Calculated properties

TM gives ordered Mo$_{0.5}$W$_{0.5}$Ir$_{2}$Cd (space group P4/mmm) an electronic DOS in a window of about ±0.2 eV centered on the Fermi energy of 0.530 states/eV per atom.

PET-OMat-S (machine-learned potential) gives NdNi4Cu (space group Cmmm) (+1.5% biaxial strain in the (001) plane) a total energy per atom referenced to zero strain of 4.602 meV atom⁻¹ and a ⟨σ<sub>∥</sub>⟩ (tension positive) of 3.391 GPa.

BEEF-vdW predicts that CaRuCoO<sub>6</sub> (space group P-31m, no. 162) (constrained to the SrRuCoO<sub>6</sub> lattice) has a magnetic moment of 0.2 μB per atom.

HSE06+D3 predicts that ZrS<sub>2</sub>I<sub>2</sub> (space group P-1, no. 2) has a theoretical direct band gap of 2.219 eV.

DFT (LDA) predicts that BaYFe<sub>2</sub>O<sub>5</sub> (space group P4/mmm, no. 123) (remark: not the ground state) has an electronic DOS in a window of about ±0.2 eV centered on the Fermi energy of 0.513 states/eV per atom, a spin polarisation near the Fermi level of -39.46 % and a largest atomic spin magnetic moment of 3.043 μ_B.

MACE-MPA-0 (machine-learned potential) predicts that LiPd<sub>2</sub>Sb (space group Fm-3m, no. 225) has a bulk modulus K of 96 GPa.

SevenNet-0+D3(BJ) (machine-learned potential) gives HfTi<sub>2</sub>SiO<sub>8</sub> (space group Immm, no. 71) a G<sub>Hill</sub> of 99.43 GPa, a Young's modulus (Voigt–Reuss–Hill average) of 259.2 GPa, a Voigt-Reuss-Hill Poisson ratio ν<sub>VRH</sub> of 0.303, a longitudinal wave speed c<sub>L</sub> in a polycrystal of 7.807 km/s, a polycrystalline transverse sound velocity of 4.147 km/s and a Debye temperature from elastic constants of 634.1 K.

PET-OMAD-S (machine-learned potential) gives PbHg<sub>4</sub>S<sub>3</sub>Se<sub>2</sub> (space group C2/m, no. 12) a volume per atom of 22 A^3/atom.

DFT-r2SCAN predicts that Cd<sub>2</sub>Hg<sub>6</sub>S<sub>5</sub>Se<sub>3</sub> (space group P3m1, no. 156) has a calculated density of 6.946 g/cm3, an average nearest-neighbor distance of 2.589 Å, a lattice constant a of 4.258 Å, a c of 27.79 Å and an average Cd-site bond length (4 nearest neighbors) of 2.591 Å.

DFT-r2SCAN predicts that Sr<sub>2</sub>Rh<sub>2</sub>GeSi (space group P4mm, no. 99) has a lattice constant a of 4.109 Å, a c of 8.940 Å, a calculated density of 5.301 g/cm3, an average nearest-neighbor distance of 2.676 Å, a shortest Rh–X distance (X in the first shell) of 2.366 Å and a longest Rh bond length in the first coordination shell of 2.464 Å.

DFT-HSE06 gives MgRhSi2 (space group P21/m) a theoretical bandgap energy of 0.0 eV.

DFT-PBEsol gives BaAu2SnSeO3 (space group P1) a m<sub>e</sub>* of 0.53 m0.

DFT-PBEsol predicts that PuGa (space group I4/mmm, no. 139) (under uniaxial strain of +1.5% in the [110] direction) has a magnetic moment of 2.7 μB per atom.

DFT-r2SCAN predicts that SnReS<sub>4</sub> (space group P2/m, no. 10) (constrained to the SnReSe<sub>4</sub> lattice) has a magnetic moment of 0.5 μB per atom.

rev-vdW-DF2 gives SbNSe (space group P2<sub>1</sub>/c, no. 14) (biaxially strained by -1% in the (001) plane) a lattice constant a of 8.614 Å, a b of 4.665 Å, a c of 9.225 Å, a calculated density of 3.888 g/cm3, an average nearest-neighbor distance of 2.094 Å and a shortest N–X distance (X in the first shell) of 1.112 Å.

DFT-PBEsol predicts that MoCo<sub>5</sub> (space group Cmmm, no. 65) (+3% (100) biaxial strain, out-of-plane dimension fixed) has a magnetic moment of 0.8 μB per atom.